| compound | space group | system | method | remark | result |
|---|---|---|---|---|---|
| the reaction Al(C2H5)3I* + ZrI3* → Al(C2H5)2I* + Zr(C2H5)I3* on Al-terminated D023-ZrAl3(110) | - | - | RPBE//rev-vdW-DF2 | a reactant or product has no intact minimum | Ea relative to separately adsorbed reactants 0.89 eV |
| reaction of HfCl2F2 with HF to form HfClF3 and HCl in the gas phase | - | - | ωB97X-D3(BJ) | - | 298 K reaction entropy at 1 bar -0.4 J/(mol K); ZPE correction to ΔH_rxn -4.5 kJ/mol |
| Si(111), with one OH on each top Si atom | - | ordered monolayer of the silanetriol C8H20O3Si (O-H* + R-Si(OH)3 → O-Si(OH)2R* + H2O, R = octyl), packing density 3.13 molecules/nm², 2 per supercell | rev-vdW-DF2 | this kind of calculation missed its lab check; such changes were mostly too negative; the silanes aren't cross-linked | WF shift vs. uncoated substrate (flat-band vacuum-level step) 0.28 eV |
| gas-phase Hf(N(CH3)2)4/SiH2Cl2 silylation transition state leading to Hf(N(CH3)2)3(SiHCl2) + HN(CH3)2 | - | step 2 of 2 along the singlet reaction coordinate | ωB97X-D3(BJ) | - | hydrogen–nitrogen distance for the bond that the reaction forms 1.02 Å; Mayer bond order (MBO) of the H–N bond created during the reaction 0.90 |
| Ti5Si3 | P63/mcm | Ga migration by the interstitial mechanism | RPBE on r2SCAN geometries | not checked against measurements | Em along [001] 1.96 eV; upper bound on the 3D migration barrier 4.39 eV; solution energy at the highest saddle point, relative to bulk Ga 2.48 eV; relative energy of the true interstitial configuration, referenced to the most stable configuration with the atom on a host site 0.23 eV; direct interstitial hopping barrier (no intermediate substitutional configuration) 1.73 eV |
| zinc-blende gallium monophosphide | - | substitutional Zn on the Ga site complexed with substitutional Zn on the Ga site, charge -1, spin 1/2, about C2v symmetry, nucleus: Zn with 4 P at 2.35 to 2.39 Å, part of the defect, 2.39 Å from the atom with the most spin, mean of 2 alike | r2SCAN on HSE06 geometries | probably depends on the cell's size | zinc-67 nuclear quadrupole coupling constant (NQCC) 9.44 MHz; atomic spin population (Voronoi partitioning) 0.031 electrons |
| Ge(110), with one H on each top Ge atom | - | etch step (*Ge)(*GeH)2Ge(NH2) + HCl(g) → (*Ge)(*GeH)GeCl(NH2) + *GeH2 (HCl breaking the Ge-Ge chain bond), 1.36 nm² cell | HSE06-D3(BJ)//r2SCAN+rVV10 | not checked against measurements | product energy relative to the separated reactants 0.78 eV |
| niobium disilicide | P6222, hexagonal | iron impurity atoms dissolved, element-rich limits at μi = μi(pure element) or where a vacancy formation energy reaches zero, other compounds neglected | PBEsol on r2SCAN geometries | the same calculation in r2SCAN missed its lab check; this route is in doubt | equilibrium activation energy for diffusion by the Nb vacancy mechanism, relative to its most stable site (Nb-rich limit) 9.44 eV; Si-rich equilibrium activation enthalpy of diffusion via V_Nb, with its most stable site as the zero of energy 6.45 eV |
| a-Ga-Zn-O (cation ratio Ga:Zn = 2:1) | - | Zn atom (bonded to 4 O; to 5 O without the defect; 2.33 Å from the defect) at an O vacancy (charge 0; the missing O was bonded to 2 Ga and 2 Zn; nearest metals Zn at 2.1 Å, Ga at 2.2 Å, Ga at 2.2 Å, Zn at 2.3 Å and Ga at 3.5 Å) | LAK on r2SCAN geometries | such values missed their lab check; a learned potential made the glass | C_Q (e²qQ/h) of ⁶⁷Zn -24.3 MHz |
| alpha-Al2O3 | R-3c | C on O's site, net spin 1 μB at charge +1 and 2 μB at charge 0 | DD-r2SCAN | one charge is never the lowest (negative U); a lower electronic state was found; such values missed their lab check | reorganisation energy λ for q = +1, starting at the q = 0 equilibrium geometry 1.88 eV; reorganisation energy λ for q = 0, starting at the q = +1 equilibrium geometry 5.40 eV |
| gaseous Si(iPr)F3 | - | name: trifluoro(isopropyl)silane | binary-encounter-Bethe (BEB) theory on G0W0 levels//ωB97X-D3(BJ) | not checked against measurements | total cross section for ionization by electron impact at 12 eV 0.0220 Å²; total cross section for ionization by electron impact at 15 eV 0.612 Å²; total cross section for ionization by electron impact at 20 eV 3.04 Å²; total cross section for ionization by electron impact at 30 eV 7.65 Å²; total cross section for ionization by electron impact at 50 eV 12.0 Å²; total cross section for ionization by electron impact at 70 eV 13.5 Å² |
| RhCl/RhAl(110) adsorption system (Al/Rh-terminated, 6.9 Al(CH3)/nm² preadsorbed) | - | A = 1.01 nm² | RPBE//rev-vdW-DF2 | the same calculation in rev-vdW-DF2 missed its lab check on clean surfaces; an adsorbed state may be short-lived | reaction energy of formation from solid rhodium, gaseous HCl and gaseous H2 -1.43 eV; adsorption energy penalty vs. the clean surface (positive = weaker binding) -1.46 eV |